According to HSE06 on r2SCAN geometries, an O atom (bonded to 2 Ga and 1 Zn; 2.85 Å from the defect) at an O vacancy (charge +2; the missing O was bonded to 2 Ga and 1 Zn; nearest metals Ga at 1.7 Å, Ga at 2.0 Å, Zn at 2.3 Å, Ga at 2.6 Å and Ga at 2.7 Å) in amorphous Ga-Zn oxide (Ga:Zn = 1:1) (remark: such values missed their lab check; a learned potential made the glass) has a C_Q(¹⁷O) of 5.96 MHz. According to r2SCAN+rVV10//rev-vdW-DF2, the reaction Al(CH3CH(CH2)CH3)3Cl* + NiCl* → Al(CH3CH(CH2)CH3)2Cl* + Ni(CH3CH(CH2)CH3)Cl* on Al-terminated Ni2Al3(10-11) (remark: this method puts whole depositions too far uphill) has an energy change of the surface reaction, each species adsorbed on its own of -0.60 eV. At the RPBE//r2SCAN+rVV10 level, the etch step (*Br)(*OH)GaBr2 → the surface without it + GaBr3(g) (GaBr3 leaving; once the site has reacted with 3 HBr) on bare amorphous InGaZnO4 (at the Ga that starts bonded to O at 1.93, Br at 2.28, Br at 2.28 and Br at 2.39 Å, whose 1.93 Å bond breaks, 1.16 nm² cell) (remark: not checked against measurements; it's only for a move to another site; one patch of a glass that a learned potential made) shows a ΔEr with products still adsorbed of -0.03 eV. At the r2SCAN with half a core hole level, an O atom (neighbours Ga at 1.84 Å (which has 4 O), Zn at 1.96 Å (4 O), In at 2.16 Å (5 O)) in a-InGaZnO (In:Ga:Zn = 1:3:6) (defect-free, quenched sample 7, 1 eV broadening, energy scale calibrated to ZnO's measured peak) (remark: such values missed their lab check; a learned potential made the glass) shows an O K-edge onset energy (σ = 0.25 Mb) of 531.95 eV, a centre of gravity of the oxygen K-edge X-ray absorption spectrum over 528–548 eV of 538.55 eV, an energy position of peak 1 of 2 in the O K-edge X-ray absorption near-edge structure of 534.5 eV and an energy of the 2nd of 2 peaks in the O K-edge XANES of 536.9 eV. According to PBEsol ΔSCF on r2SCAN+rVV10 geometries, a C atom (in C11H10Co2O5; bonded to H, C and Co, and to Pt of the surface) of the adsorbed product of the step CCTBA → CO* + C11H10Co2O5* (CCTBA dissociates at its Co-C bond) on bare Pt(111) (coverage 0.94 per nm²) (remark: its lab check passed, but had no case like this; the program warned about the relaxation's electronic state; the product may have lower forms) has an EB(C 1s) (EF = 0, calibrated to one experimental line) of 283.69 eV. According to ωB97M-V//ωB97X-D3(BJ), the gas-phase dissociative ionization e⁻ + InCl2(NMe2) → InCl2 + NMe2⁺ (rearranged) + 2 e⁻ (remark: not checked against measurements) has a thermodynamic threshold energy at 0 K of 8.13 eV. At the r2SCAN+rVV10 level, the reaction O-H* + O-GaCl2* → (O)2GaCl* + HCl (later ligand exchange; following O-H* + GaCl3 → O-GaCl2* + HCl; the grafted Ga is bonded to one O and one OH of the surface) on amorphous SiO2 with 4.1 OH per nm² (1.45 nm² cell) (remark: one patch of a glass that a learned potential made) shows a zero-point vibrational energy correction to the activation barrier of -0.10 eV. According to G0W0@ωB97X-D3(BJ)//ωB97X-D3(BJ), gaseous Zr(O)H2 (name: dihydridooxozirconium) (remark: not checked against measurements) has a vertical ionization energy from occupied level 1 (counted from the HOMO, degenerate levels as one) of 10.2 eV, a vertical ionization energy from occupied level 2 (counted from the HOMO, degenerate levels as one) of 10.8 eV, a vertical ionization energy from occupied level 3 (counted from the HOMO, degenerate levels as one) of 11.7 eV, a vertical ionization energy from occupied level 4 (counted from the HOMO, degenerate levels as one) of 11.9 eV, a vertical ionization energy from occupied level 5 (counted from the HOMO, degenerate levels as one) of 26.2 eV and a vertical ionization energy from occupied level 6 (counted from the HOMO, degenerate levels as one) of 37.6 eV. At the RPBE on r2SCAN geometries level, V migration by the vacancy mechanism in CuAl2 (I4/mcm) (on Al's site, paired with a vacancy of Al, rich limits set by the pure elements or spontaneous vacancies, ignoring other compounds) (remark: the same calculation in r2SCAN missed its lab check; an upper bound; diffusion in real samples may be far faster) shows a diffusion activation energy at the equilibrium vacancy concentration under Cu-rich conditions of 1.70 eV and a diffusion activation energy at the equilibrium vacancy concentration under Al-rich conditions of 1.93 eV. At the hybrid DFT (HSE06) level, Au(Al) in luzonite-type Ga₀.₇₅Al₀.₂₅As (an ordered alloy) shows a zero-phonon line for electron capture in charge state -1 of 0.85 eV, a structural relaxation energy after a defect of charge -1 captures an electron of 0.18 eV, a mean phonon energy ħω for electron capture at q = -1 of 20 meV, a Huang–Rhys factor (lower bound) for electron capture in the -1 charge state of 9.0, a classical CC-diagram barrier to nonradiative electron trapping by a defect of charge -1 of 0.62 eV and an emission maximum assuming radiative electron capture by a center of charge -1 of 0.67 eV. According to LAK with a full core hole on r2SCAN geometries, an O atom (neighbours In at 2.08 Å (which has 6 O), In at 2.13 Å (5 O), In at 2.14 Å (6 O)) in a-InGaZnO (In:Ga:Zn = 2:3:1) (defect-free, quenched sample 1, 1 eV broadening, energy scale calibrated to ZnO's measured peak) (remark: such values missed their lab check; a learned potential made the glass) has an O K-edge onset energy (σ = 0.25 Mb) of 531.11 eV, a centre of gravity of the oxygen K-edge X-ray absorption spectrum over 528–548 eV of 538.25 eV, an energy position of peak 1 of 2 in the O K-edge X-ray absorption near-edge structure of 532.5 eV and an energy of the 2nd of 2 peaks in the O K-edge XANES of 536.3 eV. At the rev-vdW-DF2 level, CHCHCCO adsorbed on Ir(100) shows a d_min(C–Ir), adsorbate C to surface Ir of 2.02 Å, a length of the C–H bond in the adsorbed state of 1.10 Å, a longest C-C bond length in the adsorbate of 1.50 Å and a length of the C–O bond in the adsorbed state of 1.21 Å. At the optB88-vdW//rev-vdW-DF2 level, Al(iPr-amd)(C2H5)2 adsorbed on Al/Cu-terminated η2-CuAl(001) (axes b < c < a) (iPr-amd: N,N'-diisopropylacetamidinate) (remark: the same calculation in rev-vdW-DF2 missed its lab check; some starts fell apart, so it may be short-lived) shows an adsorption energy E_ads (negative = bound) of -1.51 eV and a formation energy ΔEf with respect to solid aluminum and gaseous CH₄, NH₃ and H₂ of 6.35 eV. At the LAK on r2SCAN geometries level, a Zn atom (bonded to 4 O; 3.49 Å from the defect) at an O vacancy holding two H (charge 0; as two H on metals; the missing O was bonded to 3 Ga; nearest metals Ga at 1.8 Å, Ga at 2.1 Å, Ga at 2.2 Å, Zn at 3.4 Å and Ga at 3.5 Å) in amorphous ternary oxide containing gallium and zinc in a mole ratio of 2 to 1 (remark: such values missed their lab check; a learned potential made the glass) shows an electric quadrupole interaction constant C_Q(⁶⁷Zn) of -15.7 MHz. At the HSE06 ΔSCF on r2SCAN geometries level, an O atom (of a hydroxyl; neighbours Zn at 1.97 Å (which has 4 O), Zn at 2.07 Å (4 O), In at 2.27 Å (5 O); H at 0.969 Å; 0.97 Å from the defect) at interstitial H (charge +1; as a hydroxyl; nearest metals Zn at 2.4 Å, Zn at 2.5 Å, Zn at 2.7 Å, In at 2.8 Å and Zn at 3.0 Å) in amorphous ternary oxide containing indium and zinc in a mole ratio of 1 to 3 (remark: a learned potential made the glass; without the cell's charged background, about 0.2 eV higher per unit of positive charge) shows a core-electron binding energy shift ΔCEBE of O 1s from the O mean in the defect-free film of 2.64 eV. According to binary-encounter-Bethe (BEB) theory on G0W0 levels//ωB97X-D3(BJ), gaseous MoOFCl (name: chlorofluorooxomolybdenum) (remark: not checked against measurements) has an electron-impact ionisation rate coefficient for Maxwellian electrons at kT = 2 eV of 1.7e-16 m³/s, an electron-impact ionisation rate coefficient for Maxwellian electrons at kT = 3 eV of 1.6e-15 m³/s, an electron-impact ionisation rate coefficient for Maxwellian electrons at kT = 5 eV of 1.2e-14 m³/s and an electron-impact ionisation rate coefficient for Maxwellian electrons at kT = 10 eV of 6.6e-14 m³/s. According to optB88-vdW//rev-vdW-DF2, the reaction SiH2I2* → SiH2I* + I* on Si-terminated Mo3Si(110) precovered with 7.4 Br per nm² (1.35 nm² cell) (remark: not checked against measurements; the layer rearranges into a higher form than its reference, and a lower one may exist) has an energy change of the surface reaction, each species adsorbed on its own of 1.25 eV. At the DFT (LDA) level, monoclinic (P21/c) HfO2 with Lu on 6.25% of the cation sites and compensating vacancies on 1.56% of the O sites (clamped to the polar phase's (001) plane at +2% biaxial strain, in its own lowest orientation, one quasi-random Hf30Lu2O63 cell) (remark: not checked against measurements) shows an εr^S (static, mean) of 17.0, a static relative permittivity perpendicular to the film, strain fixed, long and twofold axes in-plane of 19.4, a direction-averaged optical permittivity of 4.90, a minimum principal value of the static relative permittivity tensor at fixed strain of 14.4, an intermediate principal static dielectric constant at constant strain of 17.3 and a largest principal static dielectric constant at fixed strain of 19.4. According to r2SCAN+rVV10, the band of the symmetric Si-C stretch of CH3 bonded to Si (one mode per cell) at the reacting site after the step SiMe3(NMe2) → SiMe3* + NMe2* on bare Au(111) (1.2 nm² cell) (remark: the real surface's full reconstruction is left out; the product may have lower forms) has a mean bond distance of the stretching bonds of 1.874 Å and a k∥ (Cartesian, interatomic, along the bond) of 13.9 eV/Å². According to DFT-PBEsol, (Mg, Hf) co-doped layered hexagonal Al₀.₆₇Sc₀.₃₃N with 4.17% Mg and 4.17% Hf on the cation sites, layers held flat (stress-free, one quasi-random Al28Sc16Hf2Mg2N48 cell) (remark: not checked against measurements) has a ΔE relative to wurtzite of 15.6 meV per formula unit. At the hybrid DFT (HSE06) level, Ru on Zr's site in ZrSiO4 (I41/amd) (remark: less sure for a partly filled d or f shell; the host's gap may be too narrow) shows a (2−/−) level relative to the valence band maximum of 4.40 eV and a (2−/−) level's depth below the conduction band minimum of 2.06 eV. According to PBEsol on HSE06 geometries, Os(Ti) in rutile TiO₂ (P4₂/mnm) (charge +3, spin 1/2, about D2h symmetry, nucleus: Ti with 6 O at 1.91 to 2.09 Å, 3.64 Å from the atom with the most spin, mean of 4 alike) (remark: not checked against measurements; the sign means little, as η is near 1) has a nuclear quadrupole coupling constant CQ of ⁴⁷Ti of -20.6 MHz. At the hybrid DFT (HSE06) level, Ge(Y)–Al(Y) in bixbyite Y₂O₃ (charge 0, spin 1/2, on the Y site with 6 O at a mean 2.28 Å and the Y site with 6 O at a mean 2.28 Å, about C1 symmetry, nucleus: Y with 6 O at 2.25 to 2.37 Å, 3.79 Å from the atom with the most spin) (remark: this charge is never the stable one) shows a net spin within the atom's Voronoi cell of 0.006 electrons, an integrated s spin density inside the atomic PAW sphere of 0.001 electrons, a site-projected net spin of p character (PAW sphere) of 0.004 electrons, a d contribution to the site's PAW-sphere spin magnetisation of 0.004 electrons and a Nf↑ − Nf↓ in the atom's PAW sphere of 0.001 electrons. According to DFT (LDA), HfO₂ in the tetragonal P42/nmc phase with 3.12% barium and 3.12% tungsten substitution on the cation sublattice (stress-free, one quasi-random Hf30BaWO64 cell) (remark: not checked against measurements; the tetragonal cell is distorted, and is tetragonal only on average) has a smallest pseudocubic lattice constant of 5.050 Å, an intermediate-length cell edge in the pseudocubic setting of 5.058 Å and a longest cell edge in the pseudocubic setting of 5.107 Å. At the r2SCAN+rVV10 level, a (100)-oriented anatase TiO₂/ZrO₂ superlattice (2 and 2 cation planes in turn, stress-free, space group P2/c) (remark: not checked against measurements) shows a mean bond distance around Ti of 1.963 Å, a minimum Ti bond distance d_min of 1.871 Å, an ECoN(Ti) of 5.5, a maximum displacement of titanium atoms from their ideal sites of 0.10 Å, a mean bond distance around Zr of 2.065 Å and a minimum Zr bond distance d_min of 2.026 Å. According to r2SCAN with half a core hole, an O atom (neighbours Ga at 1.84 Å (which has 4 O), Ga at 1.98 Å (3 O), In at 2.22 Å (6 O); 3.14 Å from the defect) at an O vacancy (charge 0; the missing O was bonded to 1 In and 2 Ga; nearest metals In at 1.8 Å, Ga at 1.8 Å, Ga at 3.0 Å, Ga at 3.1 Å and Ga at 3.5 Å) in amorphous In-Ga oxide (In:Ga = 1:5) (remark: such values missed their lab check; a learned potential made the glass) has a shift in the O K-edge absorption threshold with respect to the same atom without the defect of -0.80 eV and an O K-edge NEXAFS centroid shift referenced to the same atom without the defect of -0.01 eV. According to DFT-PBEsol, the band of the umbrella of CH3 bonded to C (3 modes per cell) at the reacting site after the step Si-H* + Hf(NEtMe)4 → Si-Hf(NEtMe)3* + HNEtMe on H/Si₀.₅Ge₀.₅(100)-(2×1) with two H per dimer (one on each atom) (1.2 nm² cell) (remark: one random arrangement of the alloy; the product may have lower forms) has a mean harmonic wavenumber weighted by IR intensity of 1325 1/cm. According to HISS, H interstitial (H_i) near the interface, o-Hf₀.₅Zr₀.₅O₂(100) on a-SiO₂ (6.4 Å into the amorphous SiO2 from interface 1, bonded to 1 O at charge +1, bonded to 1 Si at charge -1) (remark: one site in one model; the H stays a proton, with its electrons on the stack's own atoms; its depth differs with its charge; the same calculation in HSE06 missed its lab check) has a U_eff (q = 0) of -0.95 eV. According to rev-vdW-DF2//r2SCAN+rVV10, the removal of one surface atom as Nb(g) on S-covered Nb(110) at a coverage of 13.0 S atoms/nm², starting from the clean surface (0.92 nm² cell) (remark: not checked against measurements; a rebuilt layer, which a real surface needn't reach; an upper bound) has a removal energy at the easiest site found, with any ligands taken from the surface of 8.44 eV. According to r2SCAN-D4//ωB97X-D3(BJ), an intermediate of the gas-phase protolysis Ti(CH3)2Cp2 + HI → Ti(CH3)2CpI + CpH (singlet, whose only reacting bonds are the old Ti-C and the new H-C) (remark: not checked against measurements) has a ΔH_298 with respect to the isolated reactants of 84.1 kJ/mol. At the r2SCAN+rVV10 level, the reaction N-Zr(NH2)2(NMe2)* + NH3 → N-Zr(NH2)3* + HNMe2 (co-reactant's ligand exchange; following N-H* + Zr(NMe2)4 → N-Zr(NMe2)3* + HNMe2 and then N-Zr(NMe2)3* + NH3 → N-Zr(NH2)(NMe2)2* + HNMe2 and then N-Zr(NH2)(NMe2)2* + NH3 → N-Zr(NH2)2(NMe2)* + HNMe2; the grafted Zr is bonded to one N, one NH and one NH2 of the surface) on β-Si3N4(0001) with 6.0 NH2 and 6.0 NH per nm² (1.50 nm² cell) (remark: not checked against measurements) shows a final-state energy with the by-product desorbed, referenced to the isolated reactants of 0.24 eV, a ΔE_rxn (separated reactants → separated products, best site found) of 0.18 eV, a reaction energy ΔE from non-interacting reactants to adsorbed products, desorption not included of -0.30 eV and a desorption energy of the gas-phase product of 0.54 eV. According to DD-r2SCAN, Sc on Si's site next to a vacancy of C in 4H-SiC (P63mc) (in its lowest form at each charge) (remark: the spin is unsure; not checked against measurements) has a minimum principal component of the elastic dipole tensor, charge state -1, Fermi level at the valence band maximum (positive for expansion) of -6.3 eV, a median eigenvalue of Pij for q = -1 and EF = Ev (positive = lattice expansion) of 6.1 eV and a highest elastic dipole principal value for the defect with charge -1, Fermi level at the top of the valence band (expansion positive) of 21.9 eV.